r2SCAN+rVV10 with HSE06 band edges run on 2H-tungsten diselenide, H interstitial (Hᵢ) (remark: a charge may not be stable; not checked against measurements) finished: lower end of the stable charge-state range = -1 e
DD-RSH-CAM run on cubic boron arsenide [F4̄3m], W interstitial (Wᵢ) (remark: a lower state may be missing; this method missed its lab check) finished: lower end of the stable charge-state range = 0.00 e
r2SCAN with HSE06 band edges run on normal spinel magnesium aluminate, Mo atom occupying a Mg lattice site (Mo_Mg) (remark: a charge may not be stable) finished: lower end of the stable charge-state range = -2 e
DD-RSH-CAM run on 4H-silicon carbide [P6₃mc], K atom occupying a C lattice site (K_C), Wyckoff 2b site, 4-fold coordinated by Si, mean neighbour distance 1.88 Å finished: lower end of the stable charge-state range = -2 e
HSE06 run on beta-Si3N4 [P63/m], Sc on Si's site (remark: a charge may not be stable; the carriers may be the host's own; a further charge may be stable; not checked against measurements) finished: lower end of the stable charge-state range = -3 e
DD-RSH-CAM run on sinoite (disilicon dinitride oxide), P atom occupying a N lattice site (P_N) (remark: a further charge may be stable) finished: lower end of the stable charge-state range = -2 e
r2SCAN with HSE06 band edges run on CuAu-I AlGaAs₂, Mg interstitial (Mgᵢ), atomically ordered alloy (remark: a further charge may be stable; a lower state may be missing; the guest may have taken a host atom's site) finished: lower end of the stable charge-state range = 0.00 e
r2SCAN with HSE06 band edges run on GeSi₃ [P4̄m2], Cu atom occupying a Ge lattice site (Cu_Ge), atomically ordered alloy (remark: a charge may not be stable; this method missed its lab check) finished: lower end of the stable charge-state range = -2 e
DD-RSH-CAM run on monoclinic hafnium oxide, N atom occupying an O lattice site (N_O), substitutional on Wyckoff letter e (multiplicity 4), CN(Hf) = 3, CN(O) = 1, overall mean neighbour distance 2.19 Å (remark: a further charge may be stable; this method missed its lab check) finished: lower end of the stable charge-state range = -1 e
HSE06 run on 3R-molybdenum disulfide, F atom occupying a S lattice site (F_S), lattice site of multiplicity 3 and Wyckoff letter a, bonded to 3 Mo, bond lengths averaging 2.40 Å (remark: a charge may not be stable; this method missed its lab check) finished: lower end of the stable charge-state range = -1 e
r2SCAN+rVV10 with HSE06 band edges run on tungstenite (tungsten disulfide) [P6₃/mmc], Na atom occupying a W lattice site (Na_W) (remark: a charge may not be stable) finished: lower end of the stable charge-state range = -3 e
HSE06 run on cristobalite-like germanium diselenide [I4̄2d], Ti atom occupying a Ge lattice site (Ti_Ge) (remark: a charge may not be stable; a further charge may be stable; this method missed its lab check) finished: lower end of the stable charge-state range = -2 e
HSE06 run on B4C [Cm], interstitial Fe (remark: a lower state may be missing; a charge may not be stable; this method missed its lab check) finished: lower end of the stable charge-state range = -2 e
HSE06 run on Al₇GaN₈ [Cm], Co interstitial (Coᵢ), atomically ordered alloy (remark: a lower state may be missing; this method missed its lab check) finished: lower end of the stable charge-state range = -1 e
HSE06 run on h-boron nitride [P6₃/mmc], Fe atom occupying a B lattice site (Fe_B) (remark: a charge may not be stable; this method missed its lab check) finished: lower end of the stable charge-state range = -2 e
DD-RSH-CAM run on zinc-blende GeSi, K atom occupying a Si lattice site (K_Si) (remark: a charge may not be stable; a further charge may be stable) finished: lower end of the stable charge-state range = -1 e